Calculated properties

Within DFT-r2SCAN, a Si vacancy near the interface of pseudomorphic Si0.75Ge0.25 on Si(001) (2.0 Å into the Si from interface 1, at a site bonded to 4 Si) (remark: one site in one model; a nearby site is lower; a lower state of another sort isn't counted; the same calculation in HSE06 missed its lab check) is found to have a defect transition level (0/-1) above E_V of Si₀.₇₅Ge₀.₂₅ of 0.26 eV and a defect transition level (-1/-2) above E_V of Si₀.₇₅Ge₀.₂₅ of 0.39 eV.
a Si vacancy close to the SiO₂/strained Si₀.₇₅Ge₀.₂₅(001) interface (in-plane lattice constant of Si) (depth 2.0 Å in Si₀.₇₅Ge₀.₂₅ from interface 2, 4 Si nearest neighbours) was studied in DFT-r2SCAN (remark: one site in one model; one charge is only metastable; the defect moves or rebonds away from this site; includes a wider rearrangement of the stack; not converged with the cell's size; the same calculation in HSE06 missed its lab check), where its defect transition level (+2/0) above E_V of Si₀.₇₅Ge₀.₂₅ equals -0.83 eV, its defect transition level (0/-1) above E_V of Si₀.₇₅Ge₀.₂₅ equals 0.92 eV, its defect transition level (0/-2) above E_V of Si₀.₇₅Ge₀.₂₅ equals 0.92 eV and its defect transition level (-1/-2) above E_V of Si₀.₇₅Ge₀.₂₅ equals 0.91 eV.